Computed values

PET-MAD-S 1.6 (machine-learned potential) predicts that a neutral missing In atom (site 1 of 3) in In<sub>5</sub>Al (space group No. 65) (36-atom cell, Al-rich) has a formation energy E<sub>f</sub> of 0.05 eV.

DFT-LDA predicts that the (101) facet of Ti<sub>5</sub>Se<sub>4</sub> (space group No. 87) (6.5 Å film) has an average DOS within approximately ±0.2 eV of the Fermi level of 1.068 states/eV per atom.

SCAN predicts that a free-standing 2D crystal of PtS<sub>2</sub> (space group No. 166) (2 layers) (remark: doubtful) has an effective mass of electrons of 0.52 m_0.

DFT (PBEsol) predicts that a thin film exposing the (101) face of HfTiSi (about 10 Å thick (on the ordered crystal's own axes), with V for the outermost Ti) has an average DOS within approximately ±0.2 eV of the Fermi level of 0.964 states/eV per atom, a spin polarization P close to the Fermi level of -7.50 % and a maximum atom-resolved spin moment of 1.422 μ_B.

HISS+SOC gives the (010) facet of ordered Hg<sub>0.75</sub>Zn<sub>0.25</sub>S (space group No. 8) (4.0 Å film) a theoretical band gap of 2.76 eV.

r2SCAN+SOC gives NpH<sub>2</sub> (space group No. 225) (remark: not the ground state) a total magnetic moment per atom of 1.12 Bohr magnetons per atom.

MACE-MPA-0 (machine-learned potential) predicts that rhombohedral RbLi2SbBr6 (space group R-3) has a bulk modulus of 15 GPa.

HSE12s predicts that the (110) facet of ZrCo<sub>2</sub>Al (space group No. 225) (8.5 Å film) has a total magnetic moment per atom of 0.59 Bohr magnetons per atom.

r2SCAN meta-GGA gives a Zn-on-Cu substitution (5-fold site) in Sr<sub>2</sub>Cu<sub>3</sub>InSn<sub>4</sub> (space group No. 115) (1 in 12) an average DOS within approximately ±0.4 eV of the Fermi level of 0.296 states/eV per atom.

HSE06 hybrid DFT gives a neutral missing Al atom in Cs<sub>2</sub>NaAlF<sub>6</sub> (space group No. 225) (40-atom cell, from the pure elements) (remark: doubtful: it includes the strain energy of another functional's geometry) a formation energy E<sub>f</sub> of 20.91 eV.

DFT (PBEsol) gives a thin film exposing the (10-10) face of Nb<sub>2</sub>IrAl<sub>3</sub> (about 9 Å thick (on the ordered crystal's own axes), with Cu for the outermost Al) a mean nearest-neighbour (NN) spacing of 2.588 Å, a thickness t measured between outermost atomic centres of 7.605 Å and a minimum distance d<sub>min</sub> from a substitution site to any atom in the rest of the slab of 2.477 Å.

HSE06 hybrid DFT gives Mn substituting for Cr (14-fold site) in V4MoCr3 (space group Pmmm) (1 in 12) a substitution energy E<sub>sub</sub> of 0.08 eV.

optPBE-vdW predicts that BaCu8P4 (space group P-1) has an average DOS within approximately ±0.4 eV of the Fermi level of 0.317 states/eV per atom.

MS2 predicts that CuNiAl<sub>12</sub> (space group No. 148) has a theoretical band gap of 0.00 eV.

DFT (PBEsol) gives a thin film exposing the (101) face of LaOBr (about 14 Å thick, with Sb for the outermost La) an electron affinity χ of 3.22 eV.

HSE06 hybrid DFT predicts that a (100) film of FePtNi (about 8 Å thick (on the ordered crystal's own axes), with Co for the outermost Fe) has an average DOS within approximately ±0.2 eV of the Fermi level of 0.269 states/eV per atom, a spin polarization P close to the Fermi level of -17.41 % and a maximum atom-resolved spin moment of 3.516 μ_B.

HSE06 hybrid DFT predicts that hexagonal GdInO<sub>3</sub> (remark: doubtful: it includes the strain energy of another functional's geometry) has an enthalpy of formation of -2.65 eV per atom.

r2SCAN+rVV10 gives a Nb-on-Mo substitution (site 2 of 2) in α-NiMoO<sub>4</sub> (space group No. 12) (12.5% Nb) a theoretical widest band gap in the vicinity of the Fermi level of 1.678 eV and a theoretical energy gap between occupied and unoccupied states of 0.154 eV. When undoped NiMoO4 (C2/m) is measured, the band gap is 2.0 eV.

DFT (PBEsol) gives a neutral missing Ni atom in Mo<sub>3</sub>Ni (space group No. 223) (32-atom cell, Mo-rich) a formation energy E<sub>f</sub> of 2.98 eV.

HSE06 hybrid DFT gives the (100) facet of Ca<sub>2</sub>Zr<sub>3</sub>O<sub>8</sub> (space group No. 12) (10.5 Å film) a theoretical band gap of 4.62 eV.

r2SCAN+SOC predicts that Ti<sub>2</sub>WSi<sub>2</sub> (space group No. 127) has an average volume per atom of 14.7 Å^3/atom.

rVV10 predicts that W substituting for Pt in PtMn (space group P4/mmm) (1 in 16) (remark: doubtful: the run may have ended in a false, metastable or unconverged electronic or spin state) has an average DOS within approximately ±0.4 eV of the Fermi level of 0.762 states/eV per atom and a maximum atom-resolved spin moment of 3.249 μ_B.

HSE06 hybrid DFT gives the (10-10) facet of CoPt<sub>5</sub> (space group No. 189) (12.3 Å film) a theoretical band gap of 0.00 eV.

OFR2 predicts that Br substituting for I (2-fold site) in Cs2CaI4 (space group I4/mmm) (1 in 20) has a theoretical widest band gap in the vicinity of the Fermi level of 3.948 eV and a theoretical energy gap between occupied and unoccupied states of 3.948 eV.